Computed values

compound; symmetry; system; method; volume [Å³/atom]
Hf6N2O; P-31m; at 2.5 GPa; AM05; 14.7
Cd4S2SeTe; I-4m2; at 1.5 GPa; SevenNet-0 (machine-learned potential); 23.1
Al10TiW; P312; -; SG4; 15.5
wurtzite GeSi; P63mc; at 1 GPa; GFN1-xTB (tight binding); 22.9